Compound; Symmetry; Case; Method; Remark; Result
Sn4Se5Te3; #8; -; optB88-vdW; -; density of states within about 0.4 eV of the Fermi energy 0.346 states/eV per atom
indium aluminum oxide (InAlO3); #8; (010) plane strained biaxially by -1%; DFT-PBE; -; "unit-cell parameter a 12.18 Å; b-axis length 3.196 Å; cell parameter along the c axis 5.908 Å; theoretical density 5.521 g/cm^3; average nearest-neighbour interatomic distance 1.903 Å; distance from oxygen to the closest atom in its first coordination shell 1.780 Å"
In2SbAsSeTe5; #6; (001) plane strained biaxially by -1%; PBE+D3(BJ); -; "unit-cell parameter a 7.115 Å; b-axis length 4.124 Å; cell parameter along the c axis 9.990 Å; theoretical density 6.669 g/cm^3; average nearest-neighbour interatomic distance 2.880 Å; distance from tellurium to the closest atom in its first coordination shell 2.772 Å"
γ-TiH; #131; (001) plane strained biaxially by +2.4%; MACE-MPA-0 (machine-learned potential); -; V/N 10.1 Å3/atom
ErScAuGa intermetallic; #216; -; PET-OMat-S (machine-learned potential); without LO-TO splitting; top zone-centre optical mode 162 1/cm
CdZnCl2Br2; #8; -; PBE+D3(BJ); -; hole effective mass (harmonic mean over directions) 1.129 m_0
hafnium vanadium silicide (HfVSi2); #166; in the HfTaSi2 lattice; DFT-PBEsol; -; "density of states within about 0.2 eV of the Fermi energy 0.750 states/eV per atom; mean Fermi speed 2.924 10⁵ m/s"
beryllium zinc sulfide (BeZnS2); #156; -; GLLB-SC; doubtful; effective mass of electrons 0.27 m_0